1. thermal ALD of Mo on Mo(110) from MoF6, then HCHO, doses: 10 Pa for 2 s then 100 Pa for 10 s, with 5 s purges: a mean-field microkinetic model on r²SCAN+rVV10//rev-vdW-DF2 (worse than guessing on published processes) (remark: this model missed its lab check; saturation is unsure, as dense layers rebuild the surface; no growth of Mo, with solid C favoured; that may be false, as this functional puts deposition too far uphill) net number of Mo atoms deposited per unit area per cycle at 300 °C 0.00 atoms/nm², net number of Mo atoms deposited per unit area per cycle at 400 °C 0.00 atoms/nm²